1. amorphous InGaZnO₄ with 6.9 OH groups/nm², surface O atom (bonded to Zn and Ga, and to Zr of the adsorbate; 0.5 Å below the adsorbate-free surface's top heavy atom) beside the adsorbed product of the step O-Zr(C5H5)(NMe2)2* + H2O → O-Zr(C5H5)(NMe2)(OH)* + HNMe2 (earlier: ZrCp(NMe2)3 binds at O-H and loses NMe2 as HNMe2), adsorbed at an areal density of 0.86/nm²: r2SCAN+rVV10 (remark: one small patch, and a learned potential made the glass; the surface is metastable, as it has a lower form; the product may have lower forms) d(O–Zn) 1.89 Å, d(O–Ga) 1.94 Å, O–Zr bond length to the adsorbate 2.11 Å